1. Sr2Bi3 [Pnna]: r2SCAN+rVV10 theoretical band gap with SOC 0.00 eV
2. Zr2CrPt [P4/mmm]: r2SCAN theoretical band gap with SOC 0.00 eV
3. BaIn2Bi [#63]: r2SCAN+rVV10 theoretical band gap with SOC 0.00 eV
4. Ti3Fe2Sn3 [#189]: r2SCAN theoretical band gap with SOC 0.00 eV
5. YTa2N4 [Cmcm]: HSE06 theoretical band gap with SOC 0.00 eV
6. Pd4GaSn [#62]: r2SCAN theoretical band gap with SOC 0.00 eV
7. Pt9GaSn2 [#123]: r2SCAN theoretical band gap with SOC 0.00 eV
8. Ni5IrGe2 [#55]: r2SCAN theoretical band gap with SOC 0.00 eV
9. Tl4Pm3HoS8 [R-3m]: r2SCAN+rVV10 (remark: 4f levels left out) theoretical band gap with SOC 1.67 eV
10. Ac3Ni2MnO9 [#164]: r2SCAN+U theoretical band gap with SOC 0.00 eV
11. Zr6ZnBi [#200]: r2SCAN theoretical band gap with SOC 0.00 eV
12. SrLa2SnC [P4/mmm]: r2SCAN theoretical band gap with SOC 0.00 eV
13. Y4GaTe3 [P2/c]: HSE06 theoretical band gap with SOC 0.00 eV
14. Rh4Sb3As [#6]: HSE06 theoretical band gap with SOC 0.00 eV
15. ZrMnPt2 [I4/mmm]: r2SCAN theoretical band gap with SOC 0.00 eV
16. Y5TaN6 [#12]: HSE06 theoretical band gap with SOC 0.00 eV
17. V2WMo5 [#139]: r2SCAN theoretical band gap with SOC 0.00 eV
18. TlMnZrTe3 [#63]: r2SCAN+rVV10 theoretical band gap with SOC 0.00 eV
19. HfTi4N [#15]: r2SCAN theoretical band gap with SOC 0.00 eV
20. SrMnIrAs2 [#119]: r2SCAN theoretical band gap with SOC 0.00 eV
21. Y2BiAs [R-3m]: HSE06 theoretical band gap with SOC 0.00 eV
22. TaNiTe5 [#63]: HSE06 theoretical band gap with SOC 0.00 eV
23. Hf3Ir2Ga3 [P-62m]: r2SCAN theoretical band gap with SOC 0.00 eV
24. TaNb3V8 [#156]: r2SCAN theoretical band gap with SOC 0.00 eV